Calculated properties

HSE06 predicts that gallium-site technetium in β-gallium(III) oxide [C2/m] (charge +2, spin 1, on the Ga site with 6 O at a mean 2.00 Å, about C1 symmetry, nucleus: Ga with 6 O at 1.91 to 2.16 Å, 3.13 Å from the atom with the most spin) (remark: the isotropic part lacks core polarization) has a ⁶⁹Ga isotropic hyperfine coupling of 44.2 MHz and an anisotropic part (A∥ − a_iso)/2 of the ⁶⁹Ga hyperfine interaction of 2.07 MHz. HSE06 gives a cadmium–manganese defect pair (Cd_{Ga}–Mn_{Ga}) in gallium nitride (charge 0, spin 3/2, about Cs symmetry, nucleus: Ga with 4 N at 1.89 to 2.01 Å, 3.24 Å from the atom with the most spin, mean of 2 alike) (remark: the isotropic part lacks core polarization) a ⁶⁹Ga isotropic hyperfine coupling of 24.8 MHz and an anisotropic part (A∥ − a_iso)/2 of the ⁶⁹Ga hyperfine interaction of 1.45 MHz.